Calculated properties

r2SCAN meta-GGA gives Pca2_1 ZrO2:(Al,Gd) with 6.25% Al and 6.25% Gd on the cation sublattice and 3.12% charge-compensating V_O on the O sublattice (σ = 0, Zr28Al2Gd2O62 SQS (one configuration), monodomain, direction 1 = longest axis, direction 3 = +P defined from the fluorite structure) (remark: not checked against measurements; a more distorted form of the stress-free polar phase is lower) an elastic constant C44 of 70 GPa, an elastic constant C55 of 46 GPa and an elastic constant C66 of 91 GPa.

DFT (PBEsol) predicts that polar orthorhombic (Pca21) HfO2 with Y on 6.25% of the cation sites, Ti on 3.12% of the cation sites and compensating vacancies on 1.56% of the O sites (stress-free, one quasi-random Hf29Y2TiO63 cell, single domain, axis 1 the long one and 3 along the polarization as counted from fluorite) (remark: not checked against measurements) has an elastic constant C44 of 82 GPa, an elastic constant C55 of 79 GPa and an elastic constant C66 of 117 GPa.

r2SCAN+rVV10 gives Pca2_1 ZrO2:(Gd,Ga) with 3.12% Gd and 3.12% Ga on the cation sublattice and 1.56% charge-compensating V_O on the O sublattice (σ = 0, Zr30GdGaO63 SQS (one configuration), monodomain, direction 1 = longest axis, direction 3 = +P defined from the fluorite structure) (remark: not checked against measurements) an elastic constant C44 of 74 GPa, an elastic constant C55 of 70 GPa and an elastic constant C66 of 109 GPa.

HSE06 hybrid DFT predicts that Ce-alloyed polar Pca2₁ ZrO2 with Ce on 12.5% of cation sites (σ = 0, Zr28Ce4O64 SQS (one configuration), monodomain, direction 1 = longest axis, direction 3 = +P defined from the fluorite structure) (remark: not checked against measurements) has an elastic constant C44 of 83 GPa, an elastic constant C55 of 70 GPa and an elastic constant C66 of 106 GPa.

r2SCAN+rVV10 predicts that polar orthorhombic (Pca21) Hf0.5Zr0.5O2 with Sc on 6.25% of the cation sites, compensating vacancies on 1.56% of the O sites and uncompensated vacancies on 3.12% of the O sites (stress-free, one quasi-random Hf15Zr15Sc2O61 cell, single domain, axis 1 the long one and 3 along the polarization as counted from fluorite) (remark: not checked against measurements) has an elastic constant C44 of 84 GPa, an elastic constant C55 of 84 GPa and an elastic constant C66 of 117 GPa.

DFT (PBEsol) gives polar orthorhombic (Pca21) ZrO2 with uncompensated vacancies on 3.12% of the O sites (stress-free, Zr32O62 cell, single domain, axis 1 the long one and 3 along the polarization as counted from fluorite) (remark: not checked against measurements) an elastic constant C44 of 81 GPa, an elastic constant C55 of 86 GPa and an elastic constant C66 of 121 GPa.

DFT (PBEsol) predicts that scandium-doped ZrO2 in the polar Pca2_1 phase, Sc on 6.25% of cation sites with compensating V_O on 1.56% of O sites ((001)-oriented film, ε = +2% (biaxial), one Zr30Sc2O63 special quasirandom structure, monodomain, x1 along the long cell axis, x3 along P referenced to fluorite) (remark: not checked against measurements) has an elastic constant C44 of 72 GPa, an elastic constant C55 of 60 GPa and an elastic constant C66 of 89 GPa.

DFT (PBEsol) gives Ge-alloyed polar Pca2₁ ZrO2 with Ge on 3.12% of cation sites (σ = 0, Zr31GeO64 SQS (one configuration), monodomain, direction 1 = longest axis, direction 3 = +P defined from the fluorite structure) (remark: not checked against measurements) an elastic constant C44 of 78 GPa, an elastic constant C55 of 76 GPa and an elastic constant C66 of 112 GPa.

DFT (PBEsol) predicts that lead-doped Hf0.5Zr0.5O2 in the polar Pca2_1 phase, Pb on 9.38% of cation sites with compensating V_O on 4.69% of O sites (σ = 0, Zr15Hf14Pb3O61 SQS (one configuration), monodomain, direction 1 = longest axis, direction 3 = +P defined from the fluorite structure) (remark: not checked against measurements) has an elastic constant C44 of 72 GPa, an elastic constant C55 of 65 GPa and an elastic constant C66 of 85 GPa.

DFT-LDA predicts that Pca2_1 Hf0.5Zr0.5O2:(La,Al) with 3.12% La and 3.12% Al on the cation sublattice and 1.56% charge-compensating V_O on the O sublattice (σ = 0, Hf15Zr15LaAlO63 SQS (one configuration), monodomain, direction 1 = longest axis, direction 3 = +P defined from the fluorite structure) (remark: not checked against measurements) has an elastic constant C44 of 88 GPa, an elastic constant C55 of 89 GPa and an elastic constant C66 of 123 GPa.

r2SCAN+rVV10 predicts that lutetium-doped HfO2 in the polar Pca2_1 phase, Lu on 12.5% of cation sites with compensating V_O on 3.12% of O sites (σ = 0, Hf28Lu4O62 SQS (one configuration), monodomain, direction 1 = longest axis, direction 3 = +P defined from the fluorite structure) (remark: not checked against measurements) has an elastic constant C44 of 80 GPa, an elastic constant C55 of 62 GPa and an elastic constant C66 of 108 GPa.

r2SCAN meta-GGA predicts that polar orthorhombic (Pca21) HfO2 with Er on 12.5% of the cation sites and compensating vacancies on 3.12% of the O sites (stress-free, one quasi-random Hf28Er4O62 cell, single domain, axis 1 the long one and 3 along the polarization as counted from fluorite) (remark: not checked against measurements) has an elastic constant C44 of 79 GPa, an elastic constant C55 of 62 GPa and an elastic constant C66 of 104 GPa.

r2SCAN+rVV10 predicts that polar orthorhombic (Pca21) Hf0.5Zr0.5O2 with Sc on 6.25% of the cation sites and compensating vacancies on 1.56% of the O sites ((001) film at 0% biaxial strain, one quasi-random Hf15Zr15Sc2O63 cell, single domain, axis 1 the long one and 3 along the polarization as counted from fluorite) (remark: not checked against measurements) has an elastic constant C44 of 86 GPa, an elastic constant C55 of 87 GPa and an elastic constant C66 of 122 GPa.

DFT-LDA gives polar orthorhombic (Pca21) ZrO2 with Ge on 6.25% of the cation sites, with the dopants filling adjacent cation planes in turn, normal to the polar phase's c axis (stress-free, Zr30Ge2O64 cell, single domain, axis 1 the long one and 3 along the polarization as counted from fluorite) (remark: not checked against measurements) an elastic constant C44 of 75 GPa, an elastic constant C55 of 73 GPa and an elastic constant C66 of 111 GPa.

DFT-LDA predicts that polar orthorhombic (Pca21) Hf0.5Zr0.5O2 with Ca on 3.12% of the cation sites and compensating vacancies on 1.56% of the O sites ((111) film at -3% biaxial strain, one quasi-random Zr16Hf15CaO63 cell, single domain, axis 1 the long one and 3 along the polarization as counted from fluorite) (remark: not checked against measurements) has an elastic constant C44 of 85 GPa, an elastic constant C55 of 88 GPa and an elastic constant C66 of 124 GPa.

DFT-LDA predicts that polar orthorhombic (Pca21) HfO2 ((001) film at 0% biaxial strain, single domain, axis 1 the long one and 3 along the polarization as counted from fluorite) (remark: not checked against measurements) has an elastic constant C44 of 97 GPa, an elastic constant C55 of 103 GPa and an elastic constant C66 of 145 GPa.

r2SCAN meta-GGA predicts that calcium-doped HfO2 in the polar Pca2_1 phase, Ca on 6.25% of cation sites with compensating V_O on 3.12% of O sites ((001)-oriented film, ε = 0% (biaxial), one Hf30Ca2O62 special quasirandom structure, monodomain, x1 along the long cell axis, x3 along P referenced to fluorite) (remark: not checked against measurements) has an elastic constant C44 of 88 GPa, an elastic constant C55 of 77 GPa and an elastic constant C66 of 111 GPa.

r2SCAN meta-GGA predicts that Pca2_1 Hf0.5Zr0.5O2:(Y,Ce) with 6.25% Y and 3.12% Ce on the cation sublattice and 1.56% charge-compensating V_O on the O sublattice (σ = 0, Zr15Hf14Y2CeO63 SQS (one configuration), monodomain, direction 1 = longest axis, direction 3 = +P defined from the fluorite structure) (remark: not checked against measurements) has an elastic constant C44 of 82 GPa, an elastic constant C55 of 76 GPa and an elastic constant C66 of 109 GPa.

DFT (PBEsol) gives O-deficient orthorhombic Pca2_1 ZrO2 with uncompensated vacancies on 3.12% of the O sites (Zr32O62 cell, single-domain (001) film at 0% equibiaxial strain, index 1 for the long axis and 3 for the direction of polarization with respect to fluorite) (remark: not checked against measurements) an elastic constant C44 of 81 GPa, an elastic constant C55 of 86 GPa and an elastic constant C66 of 122 GPa.

DFT-LDA gives polar orthorhombic Hf0.5Zr0.5O2 (space group Pca2₁) ((101)-oriented film, ε = 0% (biaxial), one Hf16Zr16O64 special quasirandom structure, monodomain, x1 along the long cell axis, x3 along P referenced to fluorite) (remark: not checked against measurements) an elastic constant C44 of 92 GPa, an elastic constant C55 of 98 GPa and an elastic constant C66 of 138 GPa.

r2SCAN meta-GGA gives O-deficient orthorhombic Pca2_1 HfO2 with uncompensated vacancies on 1.56% of the O sites (Hf32O63 cell, single-domain (001) film at 0% equibiaxial strain, index 1 for the long axis and 3 for the direction of polarization with respect to fluorite) (remark: not checked against measurements) an elastic constant C44 of 97 GPa, an elastic constant C55 of 94 GPa and an elastic constant C66 of 137 GPa.

HSE06 hybrid DFT predicts that polar orthorhombic Hf0.5Zr0.5O2 with both Sn substitution (6.25% of cation sites) and uncompensated O-site vacancies (3.12% of O sites) (σ = 0, Hf15Zr15Sn2O62 SQS (one configuration), monodomain, direction 1 = longest axis, direction 3 = +P defined from the fluorite structure) (remark: not checked against measurements) has an elastic constant C44 of 85 GPa, an elastic constant C55 of 77 GPa and an elastic constant C66 of 106 GPa.

DFT-LDA predicts that polar orthorhombic (Pca21) HfO2 with Gd on 3.12% of the cation sites and Ta on 3.12% of the cation sites (σ = 0, Hf30GdTaO64 SQS (one configuration), monodomain, direction 1 = longest axis, direction 3 = +P defined from the fluorite structure) (remark: not checked against measurements) has an elastic constant C44 of 95 GPa, an elastic constant C55 of 100 GPa and an elastic constant C66 of 142 GPa.

r2SCAN meta-GGA predicts that polar orthorhombic (Pca21) Hf0.5Zr0.5O2 with Y on 12.5% of the cation sites and compensating vacancies on 3.12% of the O sites ((001) film at 0% biaxial strain, one quasi-random Hf14Zr14Y4O62 cell, single domain, axis 1 the long one and 3 along the polarization as counted from fluorite) (remark: not checked against measurements) has an elastic constant C44 of 75 GPa, an elastic constant C55 of 60 GPa and an elastic constant C66 of 98 GPa.